DFT results

Calculations on Li7CuSi2 (Pnma) with r2SCAN yield an average Bader volume per Li atom of 3.9 Å^3, an average Bader volume per Cu atom of 28.4 Å^3 and an average Bader volume per Si atom of 47.1 Å^3.